First-principles data

| Compound | Space group | System | Functional | Remark | Result |
|---|---|---|---|---|---|
| reaction TiI4* → TiI3* + I* on Al-terminated γ-TiAl(110) precovered with 17.5 Al per nm² | - | A = 1.37 nm² | rev-vdW-DF2 | DFT didn't follow the whole path | Ti-I bond length in the transition state (breaking bond) 3.52 Å; ν‡ (magnitude of the imaginary frequency, fixed slab) 18 cm-1; net atomic Bader charges summed over the adsorbate in the transition state -1.61 e; ZPE difference between transition state and initial state 0.00 eV |
| dimerized Ge(100)-(2×1), θ(H) = 1 ML, one H on every dimer atom | - | reaction Ge-H* + AlMe2(OiPr) → Ge-Me* + AlHMe(OiPr) (ligand's swap with surface hydrogen), surface supercell of 1.28 nm² | ωB97M-V//r²SCAN+rVV10 | not checked against measurements | transition-state energy relative to the adsorbed state 1.35 eV; ΔE‡ measured from the infinitely separated reactants 0.67 eV; activation energy of the reverse reaction starting from the adsorbed products 1.15 eV; maximum uphill energy along the full pathway through desorption, from any state to any later one 1.35 eV |
| zinc-blende ZnS(110) with one H2S per top Zn, two thirds intact and one third split into SH and H | - | etch step *Zn + *SH + HF(g) + H2O(g) → *Zn-F + H2O(g) + H2S(g) (HF turning SH into H2S, with H2O as the proton's relay), cell area 1.22 nm² | ωB97M-V//r²SCAN+rVV10 | not checked against measurements; a lower path may exist; the product is barely a minimum; the reference surface relaxed to a lower form | Ea,rev (from the adsorbed products) 0.03 eV |
| freestanding (111)-oriented cubic Fm-3m ZrO2 thin film with a thickness of 5 cation layers | - | 2 O replaced by 2 F apiece on each surface per 45 Å² cell | PBEsol on r²SCAN+rVV10 geometries | not checked against measurements; the film left that phase as it relaxed, and what it became depends on the search; the bare film was held to its symmetry | substitution energy per O replaced with 2 F, relative to the clean slab, with HF as reactant and H2O as by-product (negative if exothermic) -2.136 eV |
| bare (110)-oriented tungsten surface | - | surface W atom (bonded to 10 W, and to O of the adsorbate; 0.1 Å above the adsorbate-free surface's top heavy atom; one of 2 alike) beside intact adsorbed CoCp(CO)2, θ = 0.88 nm⁻² | r²SCAN on r²SCAN+rVV10 geometries | at best metastable, as a reacted form is lower | initial-state Bader charge of W (no core hole) 0.20 e; final-state Bader charge of W, including the core-hole charge -0.35 e |
| cubic yttrium oxide | Ia-3, cubic | complex formed by Ge substituting for Y and an O self-interstitial, charge +2, spin 1/2, on the Y site with 6 O at a mean 2.28 Å, about C1 symmetry, nucleus: O with 3 Y at 2.26 to 2.35 Å and 1 O at 2.58 Å, with the most spin | DD-PBE0 on HSE06 geometries | - | isotropic hyperfine interaction with the oxygen-17 nucleus -43.3 MHz; electron–nuclear dipolar coupling constant T for ¹⁷O (A∥ = A_iso + 2T) -125 MHz; ¹⁷O quadrupole coupling constant -14.9 MHz; net spin within the atom's Voronoi cell 0.847 electrons |
| amorphous In-Zn oxide (In:Zn = 1:2) | - | In atom (bonded to 6 O; 2.86 Å from the defect) at interstitial H (charge -1; as H on metal; nearest metals In at 1.8 Å, Zn at 1.9 Å, Zn at 2.1 Å, In at 2.9 Å and In at 2.9 Å) | r2SCAN meta-GGA | not checked against measurements; a learned potential made the glass; usually not the lowest form at this charge; without the cell's charged background, about 0.2 eV higher per unit of positive charge; with the core hole its sign may differ | initial-state In 1s core-level binding energy shift relative to the In average in the defect-free film -0.37 eV; initial-state ΔBE(In 1s) vs. the same atom without the defect 0.05 eV |
| HZO | Pc, monoclinic | complex formed by La substituting for Hf and an O-site vacancy, ordered alloy, lowest-energy configuration for each charge state | DD-r²SCAN | not checked against measurements | Ω_rel for q = -1 with EF at the valence-band maximum 10.4 Å^3; defect relaxation volume in charge state -1 at EF = E_CBM 8.3 Å^3; dΔE_f/dε for (001) in-plane biaxial strain (positive in tension), q = -1, εF = 0 at the VBM -193 meV/%; ∂E_form/∂ε for [100] uniaxial loading with free lateral relaxation, tensile strain positive, charge -1, Fermi energy at the VBM -35 meV/% |
| MgO | Fm-3m | Ga on Mg's site next to Li on Mg's site, charge +1, spin 1/2, about Cs symmetry, nucleus: O with 6 Mg at 2.08 to 2.15 Å, 2.92 Å from the atom with the most spin, mean of 2 alike | HSE06 hybrid DFT | HSE06, which gave the structure, may spread the hole too far | principal component of A(¹⁷O) with the smallest absolute value 4.62 MHz; ¹⁷O A-tensor eigenvalue of intermediate magnitude 4.66 MHz; ¹⁷O HFC principal value Aii (greatest in magnitude) -17.3 MHz; core-polarization contribution to the ¹⁷O isotropic hyperfine coupling constant 6.03 MHz |
| 2H-WS2 | P63/mmc | Cl on S's site next to interstitial H, 2H polytype, at the measured lattice, charge -1, Cs symmetry, local vibrational mode: the 5th highest of 5, mostly of atoms other than the defect's H, in a phonon gap | r2SCAN meta-GGA | its lab check passed, but had no case like this | harmonic wavenumber 230 cm-1; harmonic wavenumber with ³⁷Cl in place of ³⁵Cl at one Cl 2.06 Å from the defect's H 225 cm-1 |
| (101) surface of α-cristobalite SiO2 with 4.9 Q³ silanols/nm² | - | band of the Si-O stretch of OH bonded to Si (mixed with the motion of the slab's own bonds; the higher in wavenumber of 2 such; one mode per cell) at the reacting site before the step O-HfCl3* + H2O → O-HfCl2(OH)* + HCl (earlier: HfCl4 binds at O-H and loses Cl as HCl), simulation cell of 1.6 nm² | r²SCAN+rVV10 | such values missed their lab check in r2SCAN+rVV10 | harmonic wavenumber 988 cm-1; harmonic freq. (deuterated, H → D) 963 cm-1 |
| interstitial H near the interface of nitrided SiO2 on 4H-SiC(11-20) | - | 1.4 Å into the amorphous SiO2 from interface 1, bonded to 1 N at charge +1, bonded to 1 Si at charge -1, Fermi level at the VBM of 4H-SiC, against H2 molecules | r2SCAN meta-GGA | one site in one model; the H stays a proton, with its electrons on the stack's own atoms; not checked against measurements | formation energy, charge state 0 1.96 eV |
| polar orthorhombic hafnium oxide | Pca21, orthorhombic | complex formed by Al substituting for Hf and Ta substituting for Hf, most favourable atomic arrangement for each defect charge | r2SCAN meta-GGA | the supercell may bias an open shell's anisotropy; not checked against measurements | dΔE_f/dε for (001) in-plane biaxial strain (positive in tension), q = +1, εF = 0 at the VBM 119 meV/%; ∂E_form/∂ε for [100] uniaxial loading with free lateral relaxation, tensile strain positive, charge +1, Fermi energy at the VBM 6 meV/% |
| activated complex through which HfI4 and BCl3 exchange ligands in the gas phase to form HfClI3 and BCl2I | - | step 1 of the 2-step singlet mechanism | ωB97X-D3(BJ) | - | absolute value of the imaginary frequency 65 cm-1; Hirshfeld fragment charge (first reactant) 0.01 e |
| monoclinic IGZO | P2/m, monoclinic | complex formed by Mg substituting for Zn and N substituting for O, cation-ordered structure, O site coordinated by 2 Ga + 2 Zn (mean distance 2.03 Å), total magnetic moment 1 μB for q = 0 and 0 μB for q = -1 | DD-r²SCAN | the pair isn't bound at some charges | configuration-coordinate difference ΔQ between the q = 0 and q = -1 equilibrium geometries 3.15 amu^½ Å; max. atomic displacement, 0/-1 0.22 Å |
| alpha-alumina | - | complex formed by N substituting for O and an O-site vacancy, total spin moment of 0 μB in the +3 charge state and 1 μB in the +2 charge state, with a metastable structure in the +2 charge state | r2SCAN meta-GGA | it has rearranged away from the named sites; such energies were too low in their lab check | Eem^vert (e⁻ capture, initial q = +3) 2.30 eV; vertical absorption energy for exciting a valence band electron to the defect at charge +3 4.85 eV |
| single I atom bound to the Si-terminated tetragonal WSi2(112) slab already carrying 14.5 O adatoms per nm² | - | A = 1.24 nm² | r²SCAN+rVV10//rev-vdW-DF2 | the same calculation in rev-vdW-DF2 missed its lab check on clean surfaces; the surface itself rearranges; the layer rearranges into a lower form than its reference; may include a further rebuilding of the surface | energy of adsorption (negative = exothermic) -1.83 eV; coverage-induced change in adsorption energy from the clean surface (positive if weaker) 1.01 eV |
| Si2Cl6 adsorbed on the Ni/Si-terminated (111) surface of NiSi precovered with 0.6 iPr-dad per nm² | - | 1.54 nm² cell, iPr-dad: 1,4-diisopropyl-1,4-diazabutadiene | r²SCAN+rVV10//rev-vdW-DF2 | the same calculation in rev-vdW-DF2 missed its lab check on clean surfaces; the clean surface's cell may differ in width | coverage-induced change in adsorption energy from the clean surface (positive if weaker) -0.10 eV |
| bare (111)-oriented copper surface | - | surface Cu atom (bonded to 9 Cu, and to N of the adsorbate; 0.3 Å above the adsorbate-free surface's top heavy atom; one of 3 alike) beside intact adsorbed Mo(NtBu)2(NMe2)2, θ = 0.67 nm⁻² | r²SCAN on r²SCAN+rVV10 geometries | - | initial-state Bader charge of Cu (no core hole) 0.09 e; final-state Bader charge of Cu, including the core-hole charge 0.58 e; range of initial-state Cu 2p3/2 core-level shifts among like atoms (max − min) 0.31 eV |
| NiHCl···Al(CH3)2Cl product complex formed by gas-phase ligand exchange between NiCl2 and AlH(CH3)2 | - | total spin 1 | PBE0-D3(BJ)//ωB97X-D3(BJ) | not checked against measurements | enthalpy minus the summed enthalpies of the isolated reactants, all at 298 K -176.8 kJ mol⁻¹ |
| TiCpCl3 adsorbed on Si-terminated C54-TiSi2(111) precovered with 8.8 Si per nm² | - | A = 1.82 nm² | r²SCAN+rVV10//rev-vdW-DF2 | the same calculation in rev-vdW-DF2 missed its lab check on clean surfaces; the search may have missed a lower arrangement of the layer | energy of adsorption (negative = exothermic) -0.68 eV |
| gaseous WH(CH3N(CH3)NH)Cp2 | - | - | ωB97X-D3(BJ) | - | electric dipole moment 1.08 D |
| AlHCl* on Al/Cu-terminated η2-CuAl(001), Miller indices in the b < c < a setting | - | - | rev-vdW-DF2 | this method missed its lab check | formation energy with respect to solid Al and gas-phase HCl -1.91 eV |
| cubic gallium phosphide | F-43m, cubic | Ga-site As at the Ga core of the 90° Lomer dislocation, Burgers vector 1/2⟨110⟩, line along ⟨110⟩, glide plane (001), core structure: 5/7 ring, one defect per 15.4 Å of line | r2SCAN meta-GGA | this method missed its lab check in Si; includes the potential of a charged line, which depends on the cell; the crystal between the cell's cores is strongly sheared | binding energy to the dislocation (positive = attractive) at a Fermi level 0.34 eV above the VBM 2.45 eV; binding energy to the dislocation (positive = attractive) at a Fermi level 1.14 eV above the VBM 1.66 eV |